{"compound": "SiHCl3* → SiCl3* + H* on Rh(111)", "method": "RPBE//rev-vdW-DF2", "remark": "it probably has a faster way to split; no saddle, as the path falls straight to the products; the reactant is unbound in this method, so this means little; the top lies below the separated reactants or products", "activation energy along the proposed path, from the adsorbed reactant [eV]": -0.11}
{"compound": "HBr* dissociation into Br* and H* on N-covered Mo(110) (8.0 N atoms nm⁻²)", "system": "1.12 nm² surface supercell", "method": "RPBE//rev-vdW-DF2", "remark": "the layer rearranges into a higher form than its reference, and a lower one may exist; the barrier may be far too high, as the top wasn't joined to the reactant; no saddle, as the path falls straight to the products; the reactant is unbound in this method, so this means little", "activation energy along the proposed path, from the adsorbed reactant [eV]": 0.66}
{"compound": "the reaction SiHF3* → SiF3* + H* on Ru(0001)", "method": "rev-vdW-DF2", "remark": "this method missed its lab check; it probably has a faster way to split; no saddle was found on the path", "activation energy along the proposed path, from the adsorbed reactant [eV]": 0.09, "maximum energy along the proposed reaction path, relative to the gas-phase reactant [eV]": -0.13}
{"compound": "surface reaction SiClF2(ads) → SiF2(ads) + Cl(ads) on C49-TiSi2(021) with Si termination (lattice parameters a < c < b)", "method": "optB88-vdW//rev-vdW-DF2", "remark": "the same calculation in rev-vdW-DF2 missed its lab check; no saddle was found on the path", "activation energy along the proposed path, from the adsorbed reactant [eV]": 0.38}
{"compound": "reaction step Ta(NH)Cl3(ad) → Ta(HCl)NCl2(ad) over ε-TaN(10-11) with nitrogen termination", "method": "rev-vdW-DF2", "remark": "this method missed its lab check; no saddle, and the path may rise further", "activation energy along the proposed path, from the adsorbed reactant [eV]": 1.77}
{"compound": "reaction SiI* → I* + Si* on Mo/Si-terminated tetragonal MoSi2(110)", "method": "optB88-vdW//rev-vdW-DF2", "remark": "the same calculation in rev-vdW-DF2 missed its lab check; no saddle, as the path falls straight to the products", "activation energy along the proposed path, from the adsorbed reactant [eV]": 0.04}
{"compound": "ring cleavage of cyclo[BBB]* to give BBB* on the (211) facet of Ir", "method": "r²SCAN+rVV10//rev-vdW-DF2", "remark": "the same calculation in rev-vdW-DF2 missed its lab check; no saddle, as the path falls straight to the products; the top lies below the separated reactants or products", "activation energy along the proposed path, from the adsorbed reactant [eV]": -0.08}